Computed values

According to DFT (r2SCAN), Al4Ti3O12 (R-3) has a volume of 9.3 Å³ per atom.
According to PET-OMat-S (machine-learned potential), a neutral native Ag interstitial (Ag(i)) in Ca3Pd7Ag2 (C2/m) (relative to the pure elements, supercell of 36 atoms) has a formation energy of 1.05 eV.
According to r2SCAN+rVV10, W3SiO8 (Immm) has a density of states within about 0.4 eV of the Fermi level of 0.294 states/eV per atom.
At the hybrid DFT (HSE06) level, Ba3SrSn2O8 (Amm2) shows a computed band gap of 4.47 eV.
At the DFT-PBEsol level, BaPbHfZrO6 (F-43m) (remark: doubtful) shows a hole mass (harmonic mean over directions) of 1.579 m_e.
According to DFT (r2SCAN), a neutral Pt vacancy (VPt) (next to 4 Ni, 7 Pt and 1 Si) in Pt5Ni2Si (Pbam) (calculated in a cell of 32 atoms) has a mean outward shift of the defect site's first shell of neighbours of -0.059 Å and a largest shift of a host atom of 0.214 Å.
According to hybrid DFT (HSE06), a film with its surfaces parallel to the (0001) planes of RhPd (~9 Å slab cut parallel to {0001} of the hexagonal parent structure, with Au occupying the outermost Pd sites) has a density of states within about 0.2 eV of the Fermi level of 0.639 states/eV per atom.
At the HSEsol level, the (110) surface of BaSrAgBi (F-43m) (5.7 Å film) shows an ionization energy of 2.92 eV.